Calculated properties

With r²SCAN+rVV10, we obtain for As1 Ba1 Cs1 (Pnma) a 4p-projected electron count per As site in the occupied bands of 4.9 and an occupied As 4p band center relative to the valence band maximum of -0.61 eV.
Calculations on TlMnHfS3 (Cmcm) with r2SCAN yield a 6s-projected electron count per Tl site in the occupied bands of 1.9, an occupied Tl 6s band center relative to the Fermi level of -6.03 eV, a 6p-projected electron count per Tl site in the occupied bands of 0.9, a 3d-projected electron count per Mn site in the occupied bands of 5.5, an occupied Mn 3d band center relative to the Fermi level of -3.44 eV and a 5d-projected electron count per Hf site in the occupied bands of 2.9.
With r2SCAN, we obtain for Ge1 Pt2 Rh1 (Fmmm) a 5d-projected electron count per Pt site in the occupied bands of 8.9, an occupied Pt 5d band center relative to the Fermi level of -3.67 eV, a 4d-projected electron count per Rh site in the occupied bands of 8.3, an occupied Rh 4d band center relative to the Fermi level of -2.73 eV, a 4s-projected electron count per Ge site in the occupied bands of 1.4 and an occupied Ge 4s band center relative to the Fermi level of -9.70 eV.
With r2SCAN, we obtain for Al2 Ba5 Sn5 (C2/m) a 5p-projected electron count per Sn site in the occupied bands of 3.5 and an occupied Sn 5p band center relative to the Fermi level of -1.48 eV.
With r2SCAN, we obtain for Al4 Ni5 Zr1 (P4/mmm) a 4d-projected electron count per Zr site in the occupied bands of 3.2, an occupied Zr 4d band center relative to the Fermi level of -2.27 eV, a 3d-projected electron count per Ni site in the occupied bands of 8.9, an occupied Ni 3d band center relative to the Fermi level of -2.36 eV, a 3p-projected electron count per Al site in the occupied bands of 2.4 and an occupied Al 3p band center relative to the Fermi level of -4.46 eV.
With r²SCAN+rVV10, we obtain for C$_6$H$_{24}$N$_4$O$_8$ (P-1) a 2p-projected electron count per C site in the occupied bands of 2.5, an occupied C 2p band center relative to the valence band maximum of -5.76 eV, a 1s-projected electron count per H site in the occupied bands of 0.5, an occupied H 1s band center relative to the valence band maximum of -6.25 eV, a 2p-projected electron count per O site in the occupied bands of 4.8 and an occupied O 2p band center relative to the valence band maximum of -4.23 eV.
With r²SCAN+U, we obtain for Cs2RbNpF8 (I-4m2) a 5f-projected electron count per Np site in the occupied bands of 3.3, an occupied Np 5f band center relative to the valence band maximum of -1.34 eV, a 2p-projected electron count per F site in the occupied bands of 5.6 and an occupied F 2p band center relative to the valence band maximum of -2.23 eV.
With r2SCAN, we obtain for Sc3Zr3RuBi2 (P-62m) a 3d-projected electron count per Sc site in the occupied bands of 1.8, an occupied Sc 3d band center relative to the Fermi level of -1.62 eV, a 4d-projected electron count per Zr site in the occupied bands of 3.2, an occupied Zr 4d band center relative to the Fermi level of -1.57 eV, a 4d-projected electron count per Ru site in the occupied bands of 7.5 and an occupied Ru 4d band center relative to the Fermi level of -2.40 eV.
Calculations on CaZn5Al7 (Imm2) with r2SCAN yield a 3d-projected electron count per Zn site in the occupied bands of 9.9, an occupied Zn 3d band center relative to the Fermi level of -8.24 eV, a 3p-projected electron count per Al site in the occupied bands of 2.6 and an occupied Al 3p band center relative to the Fermi level of -4.27 eV.
With r2SCAN, we obtain for Hf2 Mn1 Ru1 (P4/mmm) a 5d-projected electron count per Hf site in the occupied bands of 3.0, an occupied Hf 5d band center relative to the Fermi level of -2.47 eV, a 3d-projected electron count per Mn site in the occupied bands of 5.7, an occupied Mn 3d band center relative to the Fermi level of -2.21 eV, a 4d-projected electron count per Ru site in the occupied bands of 7.4 and an occupied Ru 4d band center relative to the Fermi level of -2.76 eV.
With r²SCAN+rVV10, we obtain for C6H15NO2 (P-1) a 2p-projected electron count per N site in the occupied bands of 3.9 and an occupied N 2p band center relative to the valence band maximum of -6.66 eV.
With r²SCAN+rVV10, we obtain for C6H4I2N2O2 (P21/c) a 2p-projected electron count per N site in the occupied bands of 2.9, an occupied N 2p band center relative to the valence band maximum of -6.92 eV, a 5p-projected electron count per I site in the occupied bands of 4.9 and an occupied I 5p band center relative to the valence band maximum of -2.08 eV.
Calculations on Ga1 Ni1 V1 (P-62m) with r2SCAN yield a 3d-projected electron count per V site in the occupied bands of 3.9, an occupied V 3d band center relative to the Fermi level of -1.95 eV, a 3d-projected electron count per Ni site in the occupied bands of 8.8, an occupied Ni 3d band center relative to the Fermi level of -2.42 eV, a 4s-projected electron count per Ga site in the occupied bands of 1.2 and an occupied Ga 4s band center relative to the Fermi level of -7.57 eV.
Calculations on RbAgSe (P-6m2) with r²SCAN+rVV10 yield a 4p-projected electron count per Rb site in the occupied bands of 6.0, an occupied Rb 4p band center relative to the valence band maximum of -11.47 eV, a 4d-projected electron count per Ag site in the occupied bands of 9.8, an occupied Ag 4d band center relative to the valence band maximum of -4.16 eV, a 4p-projected electron count per Se site in the occupied bands of 5.1 and an occupied Se 4p band center relative to the valence band maximum of -2.44 eV.
With r2SCAN, we obtain for vanadium monoboride (I4$_1$/amd) a 3d-projected electron count per V site in the occupied bands of 3.9, an occupied V 3d band center relative to the Fermi level of -2.54 eV, a 2p-projected electron count per B site in the occupied bands of 2.6 and an occupied B 2p band center relative to the Fermi level of -4.59 eV.
Calculations on Co2 Fe2 Ga1 In1 Ti2 (P-4m2) with r2SCAN yield a 5s-projected electron count per In site in the occupied bands of 1.2, an occupied In 5s band center relative to the Fermi level of -6.84 eV, a 5p-projected electron count per In site in the occupied bands of 2.8, an occupied In 5p band center relative to the Fermi level of -3.15 eV, a 4s-projected electron count per Ga site in the occupied bands of 1.2 and an occupied Ga 4s band center relative to the Fermi level of -7.35 eV.
With r2SCAN, we obtain for Ac4 Au1 Li1 O8 (Cmmm) a 2p-projected electron count per O site in the occupied bands of 4.8 and an occupied O 2p band center relative to the valence band maximum of -1.45 eV.
With r2SCAN, we obtain for Ag3 Fe1 Sc4 (P4/mmm) a 3d-projected electron count per Sc site in the occupied bands of 1.9, an occupied Sc 3d band center relative to the Fermi level of -1.58 eV, a 3d-projected electron count per Fe site in the occupied bands of 6.8, an occupied Fe 3d band center relative to the Fermi level of -1.91 eV, a 4d-projected electron count per Ag site in the occupied bands of 9.7 and an occupied Ag 4d band center relative to the Fermi level of -5.36 eV.
With r²SCAN+rVV10, we obtain for Bi5 Ga1 La8 (I-4) a 4p-projected electron count per Ga site in the occupied bands of 2.3, an occupied Ga 4p band center relative to the Fermi level of -0.96 eV, a 6s-projected electron count per Bi site in the occupied bands of 1.6, an occupied Bi 6s band center relative to the Fermi level of -10.89 eV, a 6p-projected electron count per Bi site in the occupied bands of 3.6 and an occupied Bi 6p band center relative to the Fermi level of -2.48 eV.
Calculations on Ge3 Pd4 Sb1 Sr2 (P-4m2) with r2SCAN yield a 5s-projected electron count per Sb site in the occupied bands of 1.6, an occupied Sb 5s band center relative to the Fermi level of -9.75 eV, a 5p-projected electron count per Sb site in the occupied bands of 3.6 and an occupied Sb 5p band center relative to the Fermi level of -3.46 eV.
Calculations on Ga10 Pd1 Sr2 (I4/mmm) with r2SCAN yield a 4d-projected electron count per Pd site in the occupied bands of 9.2, an occupied Pd 4d band center relative to the Fermi level of -3.86 eV, a 4s-projected electron count per Ga site in the occupied bands of 1.1, an occupied Ga 4s band center relative to the Fermi level of -6.62 eV, a 4p-projected electron count per Ga site in the occupied bands of 2.2 and an occupied Ga 4p band center relative to the Fermi level of -3.42 eV.
Calculations on Ni2 Sc1 Sn2 V1 (Pmn2$_1$) with r2SCAN yield a 3d-projected electron count per Sc site in the occupied bands of 1.9, an occupied Sc 3d band center relative to the valence band maximum of -1.77 eV, a 3d-projected electron count per V site in the occupied bands of 3.9, an occupied V 3d band center relative to the valence band maximum of -1.54 eV, a 3d-projected electron count per Ni site in the occupied bands of 8.8 and an occupied Ni 3d band center relative to the valence band maximum of -2.19 eV.
With r²SCAN+rVV10, we obtain for Ba6As2NBr3 (C2/m) a 5p-projected electron count per Ba site in the occupied bands of 6.0, an occupied Ba 5p band center relative to the valence band maximum of -12.85 eV, a 4s-projected electron count per As site in the occupied bands of 1.8, an occupied As 4s band center relative to the valence band maximum of -8.33 eV, a 4p-projected electron count per As site in the occupied bands of 4.9 and an occupied As 4p band center relative to the valence band maximum of -0.40 eV.
Calculations on čejkaite (sodium uranyl tricarbonate) (Cc) with r2SCAN yield a 2p-projected electron count per O site in the occupied bands of 4.7 and an occupied O 2p band center relative to the valence band maximum of -2.48 eV.